First-principles data

Zr₄FeNi (space group I422, #97) by r²SCAN -> density ρ 7.11 g/cc, ΔE vs. competing phases 71 meV atom⁻¹, cohesive energy E_c 5.48 eV atom⁻¹, DOS(E_F) 0.94 per eV per atom
Ag7O8 (space group Pm-3) by r²SCAN -> density ρ 7.31 g/cc, cohesive energy E_c 2.93 eV atom⁻¹, DOS(E_F) 0.49 per eV per atom